compound, space group, case, method, remark, result
amorphous InGaZnO₄ (a-InGaZnO₄), -, "O atom (neighbours Ga at 1.82 Å (which has 4 O), Zn at 1.93 Å (4 O), In at 2.11 Å (5 O)), pristine, quenched model 4, 1 eV broadening, energies calibrated against the measured ZnO peak", r2SCAN with a full core hole, not checked against measurements; a learned potential made the glass, "O K-edge XANES peak height (absolute cross section, peak 1 of 3) 1.05 Mb; maximum cross-section σ_max of O K-edge absorption peak 2 of 3 0.40 Mb; O K-edge NEXAFS cross section at the 3rd of 3 maxima 0.44 Mb"
monoclinic HfO₂, -, "complex of a native oxygen interstitial and a silicon-for-hafnium substitution, charge -1, spin 1/2, about C1 symmetry, nucleus: O with 3 Hf at 2.09 to 2.15 Å, 4.45 Å from the atom with the most spin", PBEsol on HSE06 geometries, this charge is never the stable one, ¹⁷O isotropic hyperfine coupling constant -7.13 MHz; anisotropic ¹⁷O hyperfine coupling constant b (A∥ = a + 2b) -3.37 MHz; e²qQ/h for ¹⁷O 0.83 MHz; local spin population from Voronoi analysis 0.021 electrons
non-crystalline SiO₂, -, "reaction Si-O + HCl → Si-Cl + H-O of one molecule with one Si-O bond, attack on the Si of an SiO4 unit at one 1.63 Å bond chosen for a low saddle point, leaving O shared by 2 Si with a bridging angle of 122°", r2SCAN+rVV10, not checked against measurements; a learned potential made the glass, energy of the molecular precursor state relative to the gas-phase molecule plus the empty glass -0.47 eV
O vacancy binding two H atoms in a-Ga₂O₃, -, -, HSE06, a learned potential made the glass; not checked against measurements; the RPA puts such levels lower in energy, "site-to-site standard deviation of the +2/0 thermodynamic transition level 0.09 eV; standard deviation among sites of the charge-state transition level (+2/0), after any energetically downhill hop in either charge state 0.12 eV"
dissociation of adsorbed SiO into adsorbed O and Si atoms on the Si-terminated (111) surface of C54-TiSi₂, -, -, harmonic transition-state theory on r2SCAN+rVV10//rev-vdW-DF2, the same calculation in rev-vdW-DF2 missed its lab check on barriers; the surface itself rearranges, "log10 of the reverse rate constant in s⁻¹ at 300 °C, per site at unit coverages 7.8"
"Si(100)-(2×1), with one H on each dimer atom", -, "reaction Si-H* + Ru(tmm)(CO)3 → Si-Ru(CO)3(tmm·H)* (Ru(tmm)(CO)3 = tricarbonyl(trimethylenemethane)ruthenium), 1.18 nm² cell, gas at 10 Pa", transition-state theory on r2SCAN+rVV10, "this method missed its lab check on sticking probabilities; from a constrained structure, not a true saddle; the product can fall back, so it assumes a further step that takes 1 s; with estimated vibrations", "common logarithm of the net per-site reaction rate in s⁻¹ at 150 °C, competition from other reactions ignored -13.5; common logarithm of the net per-site reaction rate in s⁻¹ at 250 °C, competition from other reactions ignored -10.8; common logarithm of the net per-site reaction rate in s⁻¹ at 350 °C, competition from other reactions ignored -9.4; common logarithm of the net per-site reaction rate in s⁻¹ at 450 °C, competition from other reactions ignored -9.9"
Σ3 ATGB with boundary planes (771) and (113) and tilt axis [11̄0] in cubic rock-salt MgO, -, -, PBEsol, not checked against measurements, "work of separation, W_sep 2.58 J m⁻²"
cubic intermetallic NiAl, "Pm3̄m, No. 221", under [110] uniaxial compressive stress, r²SCAN, -, length of the most stretched Ni–Ni bond at 0% compressive strain 2.860 Å; length of the most stretched Ni–Ni bond at 0.8% compressive strain 2.878 Å; length of the most stretched Ni–Ni bond at 2% compressive strain 2.908 Å; length of the most stretched Ni–Ni bond at 4% compressive strain 2.969 Å; length of the most stretched Ni–Ni bond at 6% compressive strain 3.034 Å; length of the most stretched Ni–Ni bond at 8% compressive strain 3.111 Å
surface step CuO(acac)* → CuO* + acac* on the Cu(111) surface, -, acac: acetylacetonate, rev-vdW-DF2, an earlier saddle may be higher, "TS Cu···C distance (bond cleavage) 3.20 Å; magnitude of the TS imaginary frequency with the slab atoms held fixed 44 cm-1; net Bader charge on the adsorbate in the activated complex -1.37 e; ZPE correction to Ea,fwd -0.05 eV"
gas-phase reaction SiMe3 → SiMe2 + Me, -, -, PBE0-D3(BJ), -, BDE at 298 K 281.7 kJ/mol; reaction entropy at 298 K and 1 bar 160 J/(mol K)
amorphous In-Ga-Zn-O (In:Ga:Zn = 1:3:2), -, "O atom (bonded to 2 Ga and 1 Zn; 2.73 Å from the defect) at an O vacancy holding two H (charge 0; as two H on metals; the missing O was bonded to 2 Ga and 1 Zn; nearest metals Ga at 1.7 Å, Zn at 2.0 Å, Ga at 2.0 Å, Ga at 3.1 Å and In at 3.4 Å)", LAK on r2SCAN geometries, such values missed their lab check; a learned potential made the glass, C_Q (e²qQ/h) of ¹⁷O 4.29 MHz
(110) face of tungsten with a half monolayer of atomic oxygen adsorbed in threefold hollow positions (2×1 periodicity), -, "full inhibitor layer of (dimethylamino)trimethylsilane (bound by SiMe3(NMe2) → SiC3H9* + C2H6N*), 1.70 nm² surface unit cell, packing density 1.2 molecules/nm²", r2SCAN+rVV10, sensitive to the site, "widest opening diameter with the most weakly bound molecule removed 8.9 Å; projected vdW area of the molecules per unit surface area, overlaps counted once 0.63; widest opening diameter 3.4 Å; mean molecular height above the surface, measured to the topmost atom 3.8 Å"